First-principles data

Crystal; Symmetry; Case; Theory; Remark; Result
zinc-blende ZnSe; F-43m; -2% biaxial strain in the (110) plane; Stillinger-Weber (force field); -; "energy relative to the unstrained cell 6.199 meV/atom; mean in-plane stress, positive in tension -2.251 GPa"
Ba3Sc2O6; I4/mmm; -; PET-MAD-S 1.6 (machine-learned potential); without LO-TO splitting; highest zone-center phonon 630 cm-1